DFT results

When F$_{\mathrm{i}}$–N$_{\mathrm{O}}$ in alpha-quartz silicon(IV) oxide in P3$_2$21 (q = +1, S = 1/2, approximately C1 symmetry) is calculated with PBEsol on HSE06 geometries, the total spin-up minus spin-down population of the F atoms is 0.16 electrons, the total spin-up minus spin-down population of the N atoms is 0.67 electrons, the total spin-up minus spin-down population of the O atoms is 0.17 electrons and the total spin-up minus spin-down population of the Si atoms is -0.01 electrons.